First-principles data

TiMnFeGa in F-43m, #216 | r²SCAN | titanium 3d density of states at the Fermi energy per eV per titanium atom: 0.40 | manganese 3d density of states at the Fermi energy per eV per manganese atom: 0.34 | iron 3d density of states at the Fermi energy per eV per iron atom: 0.83 | gallium 4s density of states at the Fermi energy per eV per gallium atom: 0.029 | gallium 4p density of states at the Fermi energy per eV per gallium atom: 0.28
BaAg₂Sn₂ in I4/mmm, #139 | r²SCAN | imaginary part of the dielectric constant due to interband transitions at 3 eV: 9.6 | imaginary part of the dielectric constant due to interband transitions at 5 eV: 6.6
Sr₂FeUO₆ in P2₁/c, #14 | r²SCAN+U | elastic tensor component C44: 56.2 GPa | elastic tensor component C55: 47.0 GPa | elastic tensor component C66: 40.3 GPa | elastic tensor component C15: 13.5 GPa | elastic tensor component C25: 2.2 GPa | elastic tensor component C35: 6.0 GPa
Th₂BeC₂ in I4/mmm, #139 | r²SCAN | reflectance at 450 nm: 33 % | reflectance at 550 nm: 37 % | reflectance at 633 nm: 45 % | reflectance at 650 nm: 47 %
FePd5Pt6 in Immm | r²SCAN | average QTAIM charge of Fe: 1.02 e | average QTAIM charge of Pd: 0.09 e | average QTAIM charge of Pt: -0.24 e
La₂PBr₂ in P-3m1, #164 | r²SCAN+rVV10 | ratio of absorption cross-section to particle volume for a small sphere suspended in water at wavelengths of 400 to 700 nm: 9.1 μm²/μm³ | ratio of absorption cross-section to particle volume for a small sphere suspended in water at wavelengths of 700 to 1350 nm: 17 μm²/μm³
Na₃Cr₃SnSe₈ in R-3m, #166 | r²SCAN | absolute value of the spin moment μ_S at the Cr site (SOC included): 2.95 μ_B | spin contribution to the total magnetic moment with SOC: 9.00 μB per formula unit
RhPdGa₂ in P4/mmm, #123 | r²SCAN | plasma frequency ω_p: 6.15 eV | root-mean-square Fermi velocity: 7.18 ×10⁵ m/s | resistivity–mean free path product (ρλ): 11.2 ×10⁻¹⁶ Ω m² | smallest intraband plasma frequency: 5.34 eV | ω_p,max: 7.52 eV | ρ_0λ along the best axis: 8.68 ×10⁻¹⁶ Ω m²
La2Zn15Al2 in R-3m | r²SCAN | shortest Zn–Zn bond length: 2.58 Å | shortest Al–Al bond length: 2.61 Å | shortest La–Al distance: 3.14 Å
YNiSb in F-43m | r²SCAN | electron effective mass m*: 0.68 m_e
SrCdTc₂O₈ in I-4, #82 | r²SCAN | hole eff. mass (ab plane): 5.2 m_e | hole effective mass along the c axis: 23 m_e
NiCuGa₄ in I4/mcm, #140 | r²SCAN | volume per atom: 14.6 Å³/atom